First-principles data

La on the Al site adjacent to the H interstitial in sapphire (aluminum oxide) (in the q = +1 charge state) was studied in DFT (r2SCAN) (remark: such values missed their lab check, which had only other elements), where its initial-state chemical shift of the Al 2p binding energy with respect to the defect-free host, averaged over 2 atoms located 2.1 Å from the center of the defect equals 0.48 eV, its defect-induced change in the 2p binding energy of one aluminum atom 2.8 Å from the center of the defect (initial-state model, relative to the perfect crystal) equals 0.57 eV and its defect-induced change in the 2p binding energy of one aluminum atom 4.0 Å from the center of the defect (initial-state model, relative to the perfect crystal) equals 0.35 eV.